Calculated properties

With r²SCAN, we obtain for the vacancy-O pair (Va_Ge–Oᵢ) in Ge (total magnetic moment 1 μB for q = -1 and 0 μB for q = -2) (remark: such barriers missed their lab check, and real ones can be far lower) a classical thermal barrier for electron capture from the 1D configuration-coordinate model, starting charge state -1 of 0.02 eV, a Marcus electron-capture barrier, q = -1 of 0.02 eV and a Marcus barrier for hole capture in charge state -2 of 0.24 eV. With HSE, we obtain for Mo at the Al position in α-Al₂O₃ (R3̄c) (total magnetic moment 2 μB for q = +1 and 3 μB for q = 0) (remark: such barriers missed their lab check, and real ones can be far lower) a classical activation energy for hole capture at charge 0, from the CC diagram of 1.35 eV and a Marcus barrier for hole capture in charge state 0 of 1.25 eV. Calculations on the Au-Si pair (Au_Si–Siᵢ) in Si (net spin moment: 1 μB for charge 0, 0 μB for charge -1, metastable defect configuration for charge 0) with HISS (remark: it has rearranged away from the named sites; one charge is never the lowest (negative U); one vibration describes it poorly; such barriers missed their lab check, and real ones can be far lower) yield a classical thermal barrier for electron capture from the 1D configuration-coordinate model, starting charge state 0 of 0.04 eV and a Marcus electron-capture barrier, q = 0 of 0.01 eV. Calculations on the H-H pair (Hᵢ–Hᵢ) in β-Si₃N₄ (net spin moment: 1 μB for charge -1, 0 μB for charge -2, metastable defect configuration for charge -2) with HSE (remark: one charge is never the lowest (negative U); the pair isn't bound at some charges; such barriers missed their lab check, and real ones can be far lower) yield a classical thermal barrier for electron capture from the 1D configuration-coordinate model, starting charge state -1 of 0.29 eV.